Computed values

Calculations on zinc-blende BeSe (biaxially strained by -3% in the (111) plane, cell otherwise fixed) with DFT-LDA yield a hole mass (harmonic mean over directions) of 0.338 m_e.
Calculations on LuSF (space group R-3m) ([0001]–[11-20] shear strain: +2.25%) with DFT (PBEsol) yield a hole mass (harmonic mean over directions) of 0.500 m_e, an energy relative to the unstrained cell of 0.820 meV/atom and a shear stress of 0.656 GPa.
With DFT (r2SCAN), we obtain for Be4FeSn (space group F-43m) a hole mass (harmonic mean over directions) of 0.406 m_e, a shear modulus (Hill average) of 106.2 GPa, a Young's modulus (Hill average) of 259.6 GPa, an elastic constant C11 of 321.0 GPa and an elastic constant C12 of 73.29 GPa.
Calculations on CsSrCaO6Br (space group R3) (using the CsSrCaO6I cell parameters) with DFT (PBEsol) (remark: doubtful) yield a hole mass (harmonic mean over directions) of 4.269 m_e.
With rSCAN, we obtain for SrSiO3 (space group Pm-3m) (remark: doubtful) a hole mass (harmonic mean over directions) of 0.917 m_e.
With DFT (PBEsol), we obtain for Zn2HgS2Te (space group I-4m2) (under 6 GPa) a hole mass (harmonic mean over directions) of 0.172 m_e.
Calculations on SbInO3 (space group Pnma) with DFT (r2SCAN) yield a hole mass (harmonic mean over directions) of 1.978 m_e, a shear modulus (Hill average) of 58.61 GPa, a Young's modulus (Hill average) of 151.8 GPa, a Poisson's ratio (Hill average) of 0.295 and a longitudinal speed of sound in a polycrystal of 5.363 km/s.
Calculations on Al4Ti3O12 (space group R-3) with DFT (r2SCAN) yield a hole mass (harmonic mean over directions) of 1.062 m_e.
With TASK, we obtain for Ca3YNP2 (space group Immm) (on the lattice of Ca3LaNP2) a hole mass (harmonic mean over directions) of 0.433 m_e.
Calculations on C6H2Cl2O4 (space group P21/c) (-2% (001) biaxial strain) with rVV10 yield a hole mass (harmonic mean over directions) of 2.750 m_e, an energy relative to the unstrained cell of 1.106 meV/atom and a mean in-plane stress, positive in tension of -0.779 GPa.
Calculations on CTe2 (space group Pbcn) (-0.8% (001) biaxial strain) with rVV10 yield a hole mass (harmonic mean over directions) of 0.275 m_e, an energy relative to the unstrained cell of 0.250 meV/atom and a mean in-plane stress, positive in tension of -0.150 GPa.
Calculations on YbH4P2 (space group I41/amd) with DFT (PBEsol) (remark: 4f levels left out) yield a hole mass (harmonic mean over directions) of 0.564 m_e.